{"formula": "Ca2ZrO4", "sg": "Pbam", "case": "(101) surface", "xc": "r2SCAN meta-GGA", "surface energy σ [J m-2]": 1.21}
{"formula": "Cs₁₃NaMgGe₁₆ (010)", "sg": "P2₁/c, #14", "xc": "r2SCAN meta-GGA", "remark": "perhaps lowered by a distortion", "surface energy σ [J m-2]": 0.23}
{"formula": "SrIr₂Si₂ (001)", "sg": "P4/nmm, #129", "case": "same facet, different termination", "xc": "r2SCAN meta-GGA", "surface energy σ [J m-2]": 1.23}
{"formula": "CuZnPS₄ (301)", "sg": "I-4, #82", "xc": "r2SCAN meta-GGA", "surface energy σ [J m-2]": 0.35}
{"formula": "LaCu3As2", "sg": "P-3m1", "case": "(01-12) surface", "xc": "r2SCAN meta-GGA", "surface energy σ [J m-2]": 0.69}
{"formula": "BeSiAs2", "sg": "Pna21", "case": "(010) surface", "xc": "r2SCAN meta-GGA", "surface energy σ [J m-2]": 0.89}
{"formula": "ordered In₀.₂Al₀.₈N (310)", "sg": "Cmc2₁, #36", "xc": "r2SCAN meta-GGA", "surface energy σ [J m-2]": 2.17}
{"formula": "Ba₃Sr₃In₂Ir₂O₁₂ (10-14)", "sg": "R32, #155", "xc": "r2SCAN meta-GGA", "surface energy σ [J m-2]": 1.26}
{"formula": "YPd (010)", "sg": "Cmcm, #63", "xc": "r2SCAN meta-GGA", "surface energy σ [J m-2]": 1.04}
{"formula": "NdPtSb (210)", "sg": "F-43m, #216", "xc": "r2SCAN meta-GGA", "surface energy σ [J m-2]": 1.17}
{"formula": "VZn (001)", "sg": "P4/nmm, #129", "xc": "r2SCAN meta-GGA", "surface energy σ [J m-2]": 1.32}
{"formula": "Fe₂Al₂Ge (010)", "sg": "C2/m, #12", "xc": "r2SCAN meta-GGA", "surface energy σ [J m-2]": 1.46}
{"formula": "ZrVZn4", "sg": "P63mc", "case": "(10-13) surface", "xc": "r2SCAN meta-GGA", "surface energy σ [J m-2]": 1.75}
{"formula": "HfGeSi (151)", "sg": "Cmcm, #63", "xc": "r2SCAN meta-GGA", "surface energy σ [J m-2]": 1.43}
{"formula": "Zr3Ta2BeGa3", "sg": "P63/mcm", "case": "(21-30) surface", "xc": "GGA-PBEsol", "surface energy σ [J m-2]": 2.25}
{"formula": "Mg₂MnN₂ (101)", "sg": "Ibam, #72", "xc": "r²SCAN+rVV10", "surface energy σ [J m-2]": 1.65}
{"formula": "BaSc₂Te₄ (100)", "sg": "Pnma, #62", "xc": "r2SCAN meta-GGA", "surface energy σ [J m-2]": 0.43}
{"formula": "Ba₃(BO₃)P (11-24)", "sg": "P6₃/mmc, #194", "xc": "r2SCAN meta-GGA", "surface energy σ [J m-2]": 0.66}
{"formula": "Hf4OsIrPd2Sn2AsTe", "sg": "R3m", "case": "(10-11) surface", "xc": "r2SCAN meta-GGA", "remark": "may be polar", "surface energy σ [J m-2]": 1.79}
{"formula": "ordered Hf₀.₅Ti₀.₅N (10-10)", "sg": "P6₃/mmc, #194", "xc": "r2SCAN meta-GGA", "surface energy σ [J m-2]": 2.17}
{"formula": "LaFe₃Pt₂ (30-31)", "sg": "P6/mmm, #191", "xc": "r2SCAN meta-GGA", "surface energy σ [J m-2]": 1.52}
{"formula": "MgBe2N2", "sg": "P63/mmc", "case": "(20-21) surface", "xc": "r2SCAN meta-GGA", "remark": "may be polar", "surface energy σ [J m-2]": 1.78}
{"formula": "Ba₂SrMgSi₂O₈ (01-11)", "sg": "P-3m1, #164", "xc": "r2SCAN meta-GGA", "surface energy σ [J m-2]": 0.82}
{"formula": "Th4Mg3Si2", "sg": "Amm2", "case": "(017) surface", "xc": "r2SCAN meta-GGA", "surface energy σ [J m-2]": 0.93}
{"formula": "TiNb2Co2NiSi3", "sg": "Pnma", "case": "(120) surface, no spin", "xc": "r2SCAN meta-GGA", "surface energy σ [J m-2]": 2.73}
{"formula": "LiGeB₆ (010)", "sg": "Cmce, #64", "xc": "r2SCAN meta-GGA", "surface energy σ [J m-2]": 2.14}
{"formula": "VMnP", "sg": "Pnma", "case": "(210) surface", "xc": "r2SCAN meta-GGA", "surface energy σ [J m-2]": 1.71}
{"formula": "CaRuGe₃ (210)", "sg": "Pm-3n, #223", "xc": "r2SCAN meta-GGA", "surface energy σ [J m-2]": 1.09}
{"formula": "Ba10CuB5N12", "sg": "P42/m", "case": "(001) surface", "xc": "r2SCAN meta-GGA", "remark": "perhaps lowered by a distortion", "surface energy σ [J m-2]": 1.10}
{"formula": "Cs₆PtGa₄S₁₀ (31-1)", "sg": "C2/m, #12", "xc": "r2SCAN meta-GGA", "remark": "perhaps lowered by a distortion", "surface energy σ [J m-2]": 0.22}
{"formula": "Ta₂SiC (20-21)", "sg": "P6₃/mmc, #194", "xc": "r2SCAN meta-GGA", "surface energy σ [J m-2]": 2.25}
{"formula": "Rh₃Zn₄ (3-1-21)", "sg": "R-3, #148", "xc": "r2SCAN meta-GGA", "surface energy σ [J m-2]": 1.93}